First-principles data

| crystal | symmetry | theory | K0 [GPa] |
|---|---|---|---|
| Eu2HgSeTe2 | I4/mmm | SevenNet-l3i5 (machine-learned potential) | 33 |
| MgBeGe2P4 | I-4 | PET-OMat-S (machine-learned potential) | 71 |